Computed values

formula  case  theory  remark  result
clean AlN(0001) with a 2×2 Al-adatom reconstruction  reaction InCH3(g) → InCH3* (adsorption of a growth species), A = 1.00 nm² per surface cell  RPBE//r²SCAN+rVV10  not checked against measurements  adsorption energy E<sub>ads</sub> (negative if bound) -1.75 eV
AlCl₃ on the fully Ge–H terminated Ge(111) surface  not dissociated, surface concentration 0.80E14 cm-2  r²SCAN+rVV10  not checked against measurements  ΔE<sub>ads</sub> relative to ½ Al<sub>2</sub>Cl<sub>6</sub>(g) -0.01 eV
AlMe2Cl adsorbed on α-cristobalite SiO2(101) with 4.9 F per nm²  molecular adsorption, coverage 0.61 nm⁻²  RPBE-D3//r²SCAN+rVV10  not checked against measurements  adsorption energy with respect to 1/2 (AlMe2Cl)2(g) 0.13 eV
clean (110) InP  reaction GaCl(g) → GaCl* (adsorption of a growth species), in-plane supercell area of 1.47 nm²  RPBE//r²SCAN+rVV10  not checked against measurements  adsorption energy (negative if bound) -0.59 eV
one H2 molecule on free-standing pristine graphene  -  HSE06-D3(BJ) on r²SCAN+rVV10 geometries  r2SCAN+rVV10 missed its lab check on the few such cases measured  physisorption energy (negative if bound) -0.062 eV
AlCl₃ on an unsupported h-BN monolayer  not dissociated, surface concentration 0.74E14 cm-2  RPBE-D3//r²SCAN+rVV10  not checked against measurements  ΔE<sub>ads</sub> relative to ½ Al<sub>2</sub>Cl<sub>6</sub>(g) -0.12 eV
AlMe3 adsorbed on bare WC(0001), ending in W  molecular adsorption, coverage 1.14 nm⁻²  r²SCAN+rVV10  this method missed its lab check; at best metastable, as a reacted form is lower in r2SCAN+rVV10  adsorption energy relative to half a TMA dimer in the gas phase -1.80 eV
clean GaN(11-20)  reaction GaCl(g) → GaCl* (adsorption of a growth species), 1.14 nm² cell  ωB97M-V//r²SCAN+rVV10  not checked against measurements  adsorption energy E<sub>ads</sub> (negative if bound) -1.91 eV
clean Si(001)-(2×1) capped with a single atomic layer of Ge  reaction P2(g) → P2* (adsorption of a growth species), A = 2.36 nm² per surface cell  rev-vdW-DF2//r²SCAN+rVV10  not checked against measurements  adsorption energy E<sub>ads</sub> (negative if bound) -2.05 eV
surface-bound H atom on a slab of Al<sub>3</sub>Sc(111) with Al and Sc in the top layer  1.1 × 10¹⁴ H atoms/cm², lowest-energy position  r²SCAN+rVV10 on rescaled rev-vdW-DF2 geometries  the same calculation in rev-vdW-DF2 missed its lab check on pure metals  H binding energy on the surface relative to half a gas-phase H<sub>2</sub> molecule (negative if exothermic) -0.53 eV
AlCl₃ on the fully Si–H terminated Si(110) surface  not dissociated, surface concentration 0.80E14 cm-2  RPBE-D3//r²SCAN+rVV10  not checked against measurements  ΔE<sub>ads</sub> relative to ½ Al<sub>2</sub>Cl<sub>6</sub>(g) -0.05 eV
AlCl3 adsorbed on fluorinated rutile SnO2(110), with 4.7 terminal F and 4.7 bridging F per nm²  coverage 0.78 per nm², intact  HSE06-D3//r²SCAN+rVV10  not checked against measurements; the gap nearly closes, so it's sensitive to the cell and method; depends on the slab's thickness; at best metastable, as a reacted form is lower in r2SCAN+rVV10  ΔE<sub>ads</sub> relative to ½ Al<sub>2</sub>Cl<sub>6</sub>(g) -0.61 eV
AlMe3 adsorbed on amorphous Al2O3 with 7.2 F per nm²  molecular adsorption, coverage 0.90 nm⁻²  HSE06-D3//r²SCAN+rVV10  not checked against measurements; partly dissociated, with a bond stretched by over 18%; one small patch, and a learned potential made the glass; the surface is metastable, as it has a lower form; at best metastable, as a reacted form is lower in r2SCAN+rVV10; a bond of the surface opens  adsorption energy relative to half a TMA dimer in the gas phase -0.95 eV
clean AlAs (110) facet  reaction As2(g) → As2* (adsorption of a growth species), A = 1.36 nm² per surface cell  RPBE//r²SCAN+rVV10  not checked against measurements  adsorption energy E<sub>ads</sub> (negative if bound) -0.74 eV
AlCl3 adsorbed on Mo(110), with half a layer of O in threefold hollows (2×1)  coverage 0.89 per nm², intact  r²SCAN+rVV10  not checked against measurements; at best metastable, as a reacted form is lower in r2SCAN+rVV10  ΔE<sub>ads</sub> relative to ½ Al<sub>2</sub>Cl<sub>6</sub>(g) -1.50 eV
H-passivated GaP(001) 2×2 surface  reaction P2(g) → P2* (adsorption of a growth species), one H on each dimer, 1.18 nm² cell  HSE06-D3(BJ)//r²SCAN+rVV10  not checked against measurements  adsorption energy (negative if bound) -0.80 eV
adsorbed Cl atom on the Pd(111) surface  1.7 × 10¹⁴ Cl atoms/cm², lowest-energy position  RPBE on rescaled rev-vdW-DF2 geometries  the same calculation in rev-vdW-DF2 missed its lab check on pure metals  adsorption energy (Cl taken from gaseous HCl minus ½ H2, negative if exothermic) -0.49 eV
AlMe2Cl adsorbed on hydroxylated bixbyite In2O3(111), with 3.4 bridging OH per nm²  coverage 0.56 per nm², intact  HSE06-D3//r²SCAN+rVV10  not checked against measurements; at best metastable, as a reacted form is lower in r2SCAN+rVV10  adsorption energy with respect to 1/2 (AlMe2Cl)2(g) -2.11 eV
one Kr atom on free-standing graphene with a six-atom hole (one ring) whose 6 rim atoms each carry one H  -  rev-vdW-DF2 on r²SCAN+rVV10 geometries  r2SCAN+rVV10 missed its lab check on the few such cases measured  physisorption energy (negative if bound) -0.143 eV
clean GaAs(001)-c(4×4)α surface  reaction GaCH3(g) → GaCH3* (adsorption of a growth species), A = 1.28 nm² per surface cell  rev-vdW-DF2//r²SCAN+rVV10  not checked against measurements; a bond of the slab itself opens  adsorption energy E<sub>ads</sub> (negative if bound) -2.00 eV
atomic B on the ferromagnetic Co(0001) surface  2.1 × 10¹⁴ B atoms/cm², lowest-energy position  r²SCAN+rVV10 on rescaled rev-vdW-DF2 geometries  the same calculation in rev-vdW-DF2 missed its lab check on pure metals  energy of adsorption per boron atom from BH<sub>3</sub> gas with 3/2 H<sub>2</sub> gas given off (negative for an exothermic process) -0.05 eV
AlMe2Cl adsorbed on fluorinated anatase TiO2(101), with 5.2 terminal F and 5.2 bridging F per nm²  coverage 0.86 per nm², intact  HSE06-D3//r²SCAN+rVV10  not checked against measurements; a bond of the surface opens  adsorption energy with respect to 1/2 (AlMe2Cl)2(g) -0.11 eV
TMA/Cu<sub>2</sub>O(111) (clean surface)  molecular adsorption, coverage 0.81 nm⁻²  HSE06-D3//r²SCAN+rVV10  not checked against measurements; at best metastable, as a reacted form is lower in r2SCAN+rVV10  adsorption energy relative to half a TMA dimer in the gas phase -2.16 eV
AlMe2Cl adsorbed on fluorinated wurtzite ZnO(10-10), with 11.9 F per nm²  molecular adsorption, coverage 0.75 nm⁻²  rev-vdW-DF2//r²SCAN+rVV10  not checked against measurements; the surface is metastable, as it has a lower form; at best metastable, as a reacted form is lower in r2SCAN+rVV10; a bond of the surface opens  adsorption energy with respect to 1/2 (AlMe2Cl)2(g) -1.05 eV
single neon atom on a pristine suspended single-layer 1H-TaS<sub>2</sub> membrane  -  RPBE-D3(0) on rev-vdW-DF2 geometries  r2SCAN+rVV10 missed its lab check on the few such cases measured  physisorption energy (negative if bound) -0.048 eV; energy of the local minimum inside the opening referenced to the gas-phase species 5.84 eV
surface-bound C atom on a slab of NiSi(111) with Ni and Si in the top layer  axes b < a < c, 1.3 C atoms/nm², most stable site  BEEF-vdW on rescaled rev-vdW-DF2 geometries  the same calculation in rev-vdW-DF2 missed its lab check on pure metals  E<sub>ads</sub> = E(slab + C) − E(slab) − [E(CH<sub>4</sub>, gas) − 2 E(H<sub>2</sub>, gas)] 1.93 eV
AlMe2Cl adsorbed on bare monoclinic HfO2(-111)  molecular adsorption, coverage 0.76 nm⁻²  r²SCAN+rVV10  not checked against measurements  adsorption energy with respect to 1/2 (AlMe2Cl)2(g) -2.22 eV
AlMe3 adsorbed on bare Ni(100)  molecular adsorption, coverage 1.04 nm⁻²  r²SCAN+rVV10  this method missed its lab check; at best metastable, as a reacted form is lower in r2SCAN+rVV10  adsorption energy relative to half a TMA dimer in the gas phase -1.61 eV
AlMe2Cl adsorbed on hydroxylated bixbyite Y2O3(111), with 3.1 bridging OH per nm²  coverage 0.52 per nm², intact  HSE06-D3//r²SCAN+rVV10  not checked against measurements  adsorption energy with respect to 1/2 (AlMe2Cl)2(g) -2.84 eV
adsorbed H atom on the Al(111) surface  2.0 × 10¹⁴ H atoms/cm², lowest-energy position  RPBE on rescaled rev-vdW-DF2 geometries  the same calculation in rev-vdW-DF2 missed its lab check on pure metals  H binding energy on the surface relative to half a gas-phase H<sub>2</sub> molecule (negative if exothermic) 0.35 eV
one He atom on free-standing monolayer h-BN with a triangular nine-atom hole (six B and three N) whose 9 rim atoms each carry one H  -  RPBE-D3(0) on r²SCAN+rVV10 geometries  r2SCAN+rVV10 missed its lab check on the few such cases measured  physisorption energy (negative if bound) -0.033 eV
one He atom on free-standing pristine monolayer 1T-PtSe2  -  r²SCAN+rVV10  r2SCAN+rVV10 missed its lab check on the few such cases measured  physisorption energy (negative if bound) -0.008 eV